Relaxed structures from a DFT study of amorphous Ru65W35; melt-quenched

They can include metastable forms, forms that only their symmetry keeps from distorting, and reference structures, such as a clean host or a free molecule. Many lattices were held, and may come from another functional. Learned potentials proposed many of the starting structures, and made any amorphous part.

A cell of the glass (91 Ru and 49 W atoms), relaxed in PBEsol with its volume free:
140
Lattice="12.646 0 0 0 12.646 0 0 0 12.646" pbc="T T T"
W 7.454 8.096 0.042
Ru 3.551 2.665 0.112
W 3.359 7.092 0.079
Ru 8.367 0.353 0.235
Ru 0.469 10.928 0.228
Ru 7.969 5.381 0.346
Ru 3.145 10.915 0.323
Ru 10.607 1.565 0.572
Ru 12.06 3.701 0.644
Ru 5.903 3.904 0.643
Ru 5.943 1.371 0.748
Ru 5.97 11.202 0.687
Ru 2.002 0.45 0.843
W 10.674 11.617 1.138
Ru 8.225 2.764 1.373
W 3.587 4.871 1.388
W 1.139 5.963 1.361
W 1.771 8.76 1.53
Ru 5.747 6.523 1.629
Ru 9.438 9.197 1.683
W 9.985 4.456 1.89
W 11.325 6.952 1.889
W 4.25 0.05 2
Ru 12.51 0.485 1.983
W 1.532 3.014 1.984
Ru 12.016 9.394 2.235
Ru 6.46 8.955 2.264
W 4.101 9.79 2.318
Ru 7.98 11.302 2.293
W 8.519 6.912 2.385
W 4.496 2.717 2.709
Ru 9.428 0.718 2.752
Ru 3.535 7.172 2.8
W 1.395 11.133 2.759
W 6.942 1.163 3.125
W 7.273 4.55 3.062
Ru 12.301 4.753 3.114
Ru 11.455 2.377 3.175
Ru 2.313 1.124 3.46
Ru 10.517 11.02 3.651
Ru 2.164 5.001 3.82
Ru 4.887 5.015 3.753
W 0.542 7.296 3.783
W 5.937 11.331 3.87
Ru 8.957 2.928 3.982
Ru 10.45 8.305 3.971
W 8.197 9.433 4.077
W 9.974 5.559 4.304
Ru 3.363 11.323 4.302
W 6.518 6.999 4.352
Ru 2.351 8.997 4.392
Ru 0.049 12.632 4.46
Ru 4.678 0.818 4.556
Ru 5.012 9.065 4.753
Ru 12.531 9.767 4.759
Ru 8.284 12.018 4.838
W 0.693 2.85 4.877
Ru 6.311 2.887 5.002
W 10.386 0.762 5.181
W 3.462 3.202 5.208
W 3.633 6.766 5.276
Ru 12.576 5.342 5.522
Ru 10.844 3.278 5.729
Ru 8.008 4.647 5.8
W 2.151 0.509 5.921
Ru 8.448 7.438 5.873
Ru 11.387 7.505 6.009
Ru 9.677 9.718 6.266
W 6.793 10.13 6.287
Ru 8.534 1.918 6.382
W 5.463 5.046 6.382
Ru 1.329 7.442 6.385
Ru 1.644 10.776 6.41
Ru 11.593 11.411 6.471
W 6.529 0.47 6.563
W 2.044 4.856 6.717
Ru 12.376 1.291 6.775
Ru 3.441 8.823 6.813
W 4.432 11.389 6.756
Ru 4.342 1.593 6.916
Ru 5.843 7.562 6.919
W 10.23 5.407 7
W 8.811 11.788 7.409
Ru 1.927 2.402 7.58
W 12.47 9.131 7.65
Ru 6.44 3.152 7.807
Ru 12.365 3.697 7.856
Ru 7.824 6.166 8.042
Ru 3.525 6.435 7.979
Ru 7.867 8.903 8.123
Ru 12.474 6.289 8.216
Ru 10.063 7.759 8.199
Ru 9.92 2.957 8.305
W 3.926 3.702 8.414
Ru 2.832 0.083 8.505
Ru 10.57 0.466 8.488
Ru 5.159 9.493 8.547
Ru 6.642 11.52 8.644
W 0.272 11.823 8.57
W 2.641 10.212 8.844
Ru 7.946 1.244 9.046
Ru 1.682 7.899 8.977
W 10.522 10.312 9.024
Ru 5.179 1.052 9.201
W 5.691 5.496 9.17
Ru 0.405 1.529 9.318
Ru 1.578 4.705 9.327
Ru 10.414 5.288 9.547
W 8.063 3.884 9.648
Ru 6.522 7.775 9.991
Ru 2.723 2.228 10.246
Ru 3.997 7.556 10.221
W 11.527 7.807 10.177
Ru 0.293 9.969 10.32
Ru 8.94 11.753 10.314
Ru 11.875 3.446 10.418
Ru 5.452 3.14 10.549
Ru 8.912 8.913 10.497
W 8.512 6.327 10.647
W 9.919 1.599 10.734
Ru 4.262 10.884 10.662
Ru 6.674 10.193 10.833
Ru 1.729 12.213 10.894
W 6.633 0.098 11.032
Ru 3.638 4.855 11.009
Ru 11.606 12.258 10.989
Ru 1.42 6.568 11.135
Ru 2.372 9.092 11.439
W 4.065 0.491 11.624
Ru 7.548 2.455 11.586
W 11.77 5.692 11.827
W 5.728 6.045 11.822
W 0.331 1.581 11.943
Ru 9.761 3.893 11.93
W 1.505 4.081 11.911
Ru 10.826 9.916 11.905
Ru 10.001 7.403 12.436
Ru 5.02 8.938 12.412
Ru 12.632 8.259 12.525
Ru 8.428 10.562 12.511

A cell of the glass (91 Ru and 49 W atoms), relaxed in PBEsol with its volume free:
140
Lattice="12.6535 0 0 0 12.6535 0 0 0 12.6535" pbc="T T T"
Ru 10.549 1.683 0.017
W 9.25 11.96 0.016
Ru 10.068 9.375 0.091
Ru 1.814 3.919 0.299
Ru 3.398 6.264 0.368
Ru 1.721 12.583 0.388
Ru 7.767 5.94 0.54
W 4.559 0.397 0.638
W 6.259 2.645 1.15
Ru 5.436 5.043 1.233
W 5.915 7.828 1.181
Ru 1.368 7.803 1.262
W 12.506 9.944 1.258
Ru 7.679 10.231 1.319
Ru 2.43 10.363 1.334
W 4.925 10.339 1.353
Ru 8.839 2.769 1.496
Ru 3.687 2.662 1.623
Ru 7.443 0.435 1.724
W 0.04 5.43 1.776
W 10.047 5.124 1.851
Ru 11.402 7.726 1.928
W 1.218 2.015 2.033
Ru 11.46 2.93 2.046
W 8.809 7.738 2.118
Ru 10.311 10.908 2.117
Ru 12.449 12.537 2.268
W 2.643 4.956 2.535
Ru 9.972 0.769 2.634
W 3.591 8.042 2.63
Ru 2.983 12.637 2.667
Ru 7.655 4.685 2.837
Ru 5.835 11.7 3.124
Ru 5.286 1.431 3.248
W 5.022 4.053 3.528
W 5.966 6.59 3.464
W 6.68 9.197 3.532
Ru 1.096 10.6 3.502
W 1.081 6.937 3.675
Ru 3.638 10.349 3.721
Ru 8.249 11.712 3.743
W 7.706 2.176 3.837
Ru 9.863 3.554 3.951
W 0.417 3.907 3.959
Ru 9.36 9.41 4.061
Ru 2.939 2.293 4.16
Ru 11.929 8.872 4.241
Ru 11.907 1.563 4.295
W 11.121 6.067 4.275
Ru 8.335 6.946 4.389
Ru 11.313 11.564 4.464
W 1.319 0.243 4.707
Ru 3.783 6.281 4.682
Ru 2.332 8.524 5.053
W 4.196 0.086 5.192
Ru 4.83 8.544 5.199
Ru 9.667 0.926 5.29
Ru 6.907 4.652 5.256
W 2.593 4.389 5.439
Ru 6.242 10.775 5.548
Ru 5.462 2.546 5.556
Ru 6.881 0.531 5.685
Ru 9.401 5.296 6.037
Ru 10.094 7.867 6.024
W 9.036 11.219 6.029
W 11.026 3.402 6.139
Ru 0.275 5.308 6.11
W 0.973 10.556 6.06
Ru 6.227 6.792 6.253
W 7.72 8.77 6.269
Ru 3.495 10.534 6.332
Ru 8.278 2.832 6.435
W 0.114 7.775 6.405
W 0.905 2.424 6.461
Ru 11.326 10.045 6.658
Ru 12.161 0.122 6.812
W 3.491 2.083 7.07
Ru 4.81 4.527 7.084
W 3.412 6.8 7.249
Ru 2.188 12.627 7.214
W 5.286 9.301 7.594
Ru 5.104 12.246 7.612
Ru 8.299 0.658 7.76
W 7.277 4.738 7.793
Ru 2.016 8.738 7.812
Ru 2.262 4.512 7.926
Ru 11.127 6.414 7.877
Ru 10.479 1.817 7.992
Ru 8.546 6.828 8.004
W 5.996 2.156 8.136
Ru 7.463 10.853 8.077
Ru 9.492 9.281 8.179
Ru 12.336 4.021 8.286
W 10.253 11.717 8.366
Ru 9.727 4.392 8.604
Ru 0.396 10.925 8.624
Ru 5.512 6.643 8.684
Ru 1.299 1.952 8.941
Ru 12.185 8.611 8.948
Ru 0.857 6.365 8.981
Ru 3.118 10.717 9.032
Ru 3.725 3.13 9.46
Ru 7.158 8.496 9.508
Ru 12.036 0.383 9.65
W 3.894 0.59 9.603
W 8.149 2.729 9.652
Ru 5.783 4.392 9.739
Ru 6.976 0.26 9.814
W 5.563 10.84 9.792
W 4.184 8.446 9.934
Ru 3.313 5.861 10.161
W 9.895 8 10.196
W 11.166 2.754 10.258
W 11.343 5.653 10.348
Ru 1.778 8.334 10.307
Ru 9.605 0.503 10.383
W 1.277 4.005 10.389
Ru 8.172 5.965 10.47
Ru 8.496 10.575 10.538
Ru 1.657 12.447 10.464
W 11.121 10.489 10.58
Ru 5.551 1.885 11.225
W 5.688 6.585 11.379
Ru 12.136 8.201 11.673
Ru 1.164 10.275 11.719
Ru 3.715 11.236 11.681
Ru 2.946 1.79 11.771
Ru 6.901 4.039 11.838
Ru 9.419 4.001 11.761
W 1.105 6.243 11.82
Ru 5.907 9.442 11.781
Ru 0.376 1.912 11.878
W 4.103 4.069 11.884
Ru 8.004 1.626 12.043
W 8.009 8.172 12.052
W 6.557 11.967 12.157
Ru 11.929 4.215 12.388
Ru 10.218 6.571 12.403
Ru 3.513 8.623 12.436
W 11.925 12.204 12.376

A cell of the glass (91 Ru and 49 W atoms), relaxed in PBEsol with its volume free:
140
Lattice="12.6655 0 0 0 12.6655 0 0 0 12.6655" pbc="T T T"
Ru 0.377 11.765 0.067
Ru 4.519 0.966 0.154
Ru 3.479 8.691 0.151
Ru 8.009 3.562 0.433
W 7.284 8.918 0.367
W 5.883 11.465 0.436
Ru 7.411 6.383 0.558
Ru 12.072 5.235 0.699
Ru 8.64 11.487 1.139
W 11.097 0.128 1.185
W 1.415 9.686 1.169
W 9.682 5.129 1.382
W 5.185 7.398 1.421
W 2.631 12.376 1.463
Ru 0.85 1.42 1.722
Ru 6.122 2.313 1.664
W 1.931 6.453 1.668
Ru 12.182 7.532 1.693
Ru 9.467 7.723 1.711
Ru 1.396 3.937 1.787
Ru 3.939 4.685 1.819
Ru 11.166 10.012 1.756
W 8.655 1.296 1.887
Ru 11.083 2.964 1.994
Ru 4.047 10.251 1.955
W 6.587 4.814 2.208
Ru 3.454 2.178 2.28
Ru 6.475 10.087 2.476
Ru 4.987 12.653 2.687
Ru 0.286 11.743 2.757
Ru 2.935 8.112 3.048
W 8.933 9.71 3.124
Ru 8.529 3.392 3.216
W 7.15 7.635 3.226
W 12.056 5.078 3.281
Ru 0.603 9.238 3.435
Ru 10.231 11.834 3.502
Ru 7.548 12.072 3.64
Ru 11.693 1.265 3.702
Ru 9.542 5.816 3.768
W 4.875 6.244 3.8
Ru 2.462 5.121 3.928
W 11.029 8.115 3.928
W 2.7 11.001 3.915
W 6.491 1.638 4.028
Ru 1.387 2.627 3.998
Ru 4.922 3.669 4.085
Ru 0.783 6.927 4.313
Ru 4.902 9.117 4.324
W 3.452 1.09 4.473
Ru 9.189 1.251 4.55
Ru 7.134 5.257 4.677
Ru 1.174 0.233 4.849
Ru 10.451 3.602 4.948
W 7.171 10.078 5.205
Ru 5.242 11.813 5.213
W 8.653 7.652 5.256
W 12.438 10.696 5.262
Ru 2.307 9.156 5.503
Ru 0.438 4.278 5.624
Ru 3.657 7.002 5.733
Ru 9.974 9.853 5.684
Ru 7.76 2.99 5.869
W 11.281 6.033 5.856
W 3.293 4.039 5.986
Ru 10.749 12.412 5.962
W 6.172 7.338 6.149
Ru 7.327 0.321 6.241
Ru 5.028 1.882 6.202
W 12.157 1.998 6.152
Ru 12.264 8.348 6.323
Ru 8.978 5.413 6.532
W 2.99 11.93 6.715
Ru 2.169 1.856 6.79
W 5.932 4.477 6.8
W 1.45 6.423 6.757
W 4.725 9.761 6.775
Ru 9.665 1.819 7.134
W 8.788 11.476 7.249
Ru 0.323 12.416 7.213
Ru 7.768 9.035 7.463
Ru 1.308 10.159 7.498
Ru 11.144 3.985 7.565
W 9.981 7.91 7.636
Ru 5.253 12.375 7.803
Ru 11.442 10.275 7.948
Ru 1.5 4.175 7.98
Ru 2.958 8.231 7.968
W 4.176 5.923 8.123
Ru 6.532 2.066 8.335
Ru 3.99 3.143 8.345
W 8.455 3.793 8.359
Ru 7.357 6.399 8.399
Ru 12.206 6.446 8.401
Ru 0.172 1.826 8.646
Ru 5.559 8.241 8.747
Ru 10.662 12.657 8.793
W 6.508 10.625 8.995
W 3.15 0.731 9.11
Ru 9.862 5.788 9.224
W 0.64 8.707 9.313
Ru 3.553 10.637 9.256
W 8.053 0.373 9.447
Ru 6.059 4.453 9.484
Ru 9.311 10.392 9.492
Ru 10.248 2.416 9.628
W 1.743 6.133 9.624
W 1.159 11.896 9.655
W 12.303 4.005 9.936
Ru 10.813 8.353 9.889
Ru 2.024 2.87 10.193
W 7.892 8.26 10.238
Ru 3.73 4.761 10.39
W 3.489 8.002 10.378
Ru 5.281 12.398 10.51
W 5.032 2.239 10.594
Ru 11.689 10.798 10.572
W 7.859 2.736 10.685
Ru 12.095 0.894 10.881
W 7.974 5.422 10.888
Ru 11.943 6.344 10.996
Ru 5.746 6.739 11.007
Ru 5.498 9.474 11.173
Ru 1.631 9.853 11.185
Ru 7.566 11.127 11.308
Ru 9.794 12.388 11.365
Ru 10.297 4.415 11.553
Ru 2.019 0.783 11.733
Ru 1.394 4.805 11.842
Ru 9.675 7.092 11.91
Ru 1.374 7.377 12.03
Ru 3.564 11.268 12.003
W 9.633 9.833 12.115
Ru 5.63 4.336 12.223
W 12.012 8.812 12.196
Ru 7.274 0.897 12.268
Ru 10.001 2.013 12.392
W 12.593 2.697 12.465
W 3.148 3.129 12.538
Ru 3.645 6.139 12.452
